compound  case  theory  remark  result
OH/NH-terminated β-Si3N4(0001) (6.0 OH/nm², 6.0 NH/nm²)  etch step (*N)SiF3 + HF(g) + H2O(g) → *NH + H2O(g) + SiF4(g) (HF breaking the last Si-N back bond, with H2O as the proton's relay; once the site has reacted with 2 HF), 1.50 nm² slab model  r2SCAN+rVV10  one edge is a state of the slab's back; the reference surface relaxed to a lower form; the surface is metastable, as it has a lower form  vacuum-aligned LUMO level of the starting slab -2.12 eV
hydroxylated monoclinic HfO2(-111), with 2.3 terminal OH and 2.3 bridging OH per nm²  reaction O-H* + O-AlMe2* → (O)2AlMe* + CH4 (later ligand exchange; following O-H* + AlMe3 → O-AlMe2* + CH4; the grafted Al is bonded to one O and one OH of the surface), 1.31 nm² cell  HSE06-D3(BJ)//r2SCAN+rVV10  -  E_LUMO − E_vac of the slab after reaction, with any gaseous byproduct removed -2.02 eV
OH-terminated amorphous InGaZnO4 (6.9 OH nm⁻²)  reaction O-H* + In(NMe2)3 → O-In(NMe2)2* + HNMe2 (first ligand exchange), lateral cell size 1.16 nm²  HSE06-D3(BJ)//r2SCAN+rVV10  one patch of a glass that a learned potential made  E_LUMO − E_vac of the slab after reaction, with any gaseous byproduct removed -3.29 eV
amorphous SiO2 with 4.1 OH per nm²  reaction O-H* + O-BF2* → (O)2BF* + HF (later ligand exchange; following O-H* + BF3 → O-BF2* + HF; the grafted B is bonded to one O and one OH of the surface), 1.45 nm² cell  HSE06-D3(BJ)//r2SCAN+rVV10  one patch of a glass that a learned potential made  E_LUMO − E_vac of the slab after reaction, with any gaseous byproduct removed -1.62 eV
otherwise H-passivated Si(001)-(2 × 1) surface  reaction C3H7* → H* + C3H6(g) (β-hydride elimination; the group's β H atom goes to the Si atom that bore the alkyl) at the two atoms of one dimer (Si-C3H7 and Si-H), lateral cell size 2.36 nm²  r2SCAN+rVV10  its k-points omit Γ, so the gap may be too wide  E_LUMO − E_vac of the slab after reaction, with any gaseous byproduct removed -3.40 eV
otherwise clean GaP(110)  reaction AsH2* + H* → AsH* + H2(g) (elimination from an adsorbed fragment; the group's H leaves with the other site's H) at two bonded surface atoms (Ga-AsH2 and P-H), 1.25 nm² cell  HSE06-D3(BJ)//r2SCAN+rVV10  its k-points omit Γ, so the gap may be too wide  E_LUMO − E_vac of the slab after reaction, with any gaseous byproduct removed -3.69 eV